Simulation summary

r2SCAN run on Nb6C2O3N (Cm, #8) finished: ΔH_f = -1.42 eV atom⁻¹
r2SCAN+SOC run on Au2B (P6_3/mmc, #194) finished: ΔH_f = 0.49 eV atom⁻¹
PBEsol run on CsRbNa2Se2 (P4mm, #99) finished: ΔH_f = -1.09 eV atom⁻¹
MACE-MPA-0 (machine-learned potential) run on Pd2AuSbSn (P3m1) finished: ΔH_f = -0.33 eV atom⁻¹
PBEsol run on SrCa2P2 (P-3m1) finished: ΔH_f = -1.16 eV atom⁻¹
PBEsol run on Ba2MgSeO6 (Fm-3m, #225) finished: ΔH_f = -2.15 eV atom⁻¹
PBEsol run on Ni2CuSn (P63/mmc) finished: ΔH_f = -0.03 eV atom⁻¹
SevenNet-l3i5+D3(BJ) (machine-learned potential) run on Ba2CaMgC4O12 (Pm) finished: ΔH_f = -2.26 eV atom⁻¹
MACE-MPA-0 (machine-learned potential) run on Ba2Sc2Ag2SeS5 (Cm, #8) finished: ΔH_f = -1.48 eV atom⁻¹
PBEsol run on MgLaNi2Sb2 (P-3m1, #164) finished: ΔH_f = -0.66 eV atom⁻¹
vdW-DF-cx run on LiZrRuBi (F-43m) finished: ΔH_f = -0.37 eV atom⁻¹
r2SCAN+D4 run on Li3H3N2 (Pm) finished: ΔH_f = -0.57 eV atom⁻¹
PBEsol run on Sc2TiN3 (P-3m1, #164) finished: ΔH_f = -2.04 eV atom⁻¹
GAM run on Ca2OPo (P4/nmm, #129) finished: ΔH_f = -1.77 eV atom⁻¹
PBEsol run on Rb3LaI6 (C2/m, #12) finished: ΔH_f = -1.67 eV atom⁻¹
WC run on HfZn2 (P-3m1, #164) finished: ΔH_f = -0.13 eV atom⁻¹
HSE06 run on Nb3IrPt2 (P4/mmm) (remark: doubtful: it includes the strain energy of another functional's geometry) finished: ΔH_f = -0.75 eV atom⁻¹
r2SCAN run on In4BAsP2Sb2 (Cm, #8) finished: ΔH_f = -0.15 eV atom⁻¹
r2SCAN run on TaPt2 (Cmcm, #63) finished: ΔH_f = -0.81 eV atom⁻¹
r2SCAN run on ZnGaAlS3O (P1, #1) finished: ΔH_f = -1.33 eV atom⁻¹
r2SCAN run on Rb2SiP2 (Ibam) finished: ΔH_f = -0.61 eV atom⁻¹
HSE06 run on Pd2Ga2Ge (P-3m1, #164) finished: ΔH_f = -0.53 eV atom⁻¹
LDA run on K2SnH6 (Fm-3m, #225) finished: ΔH_f = -0.10 eV atom⁻¹
HSE06 run on ZrZn2 (P6_3/mmc, #194) finished: ΔH_f = -0.24 eV atom⁻¹ [experiment: ZrZn2 (Fd-3m): formation enthalpy -148 kJ/mol, or -0.512 eV/atom (298 K)]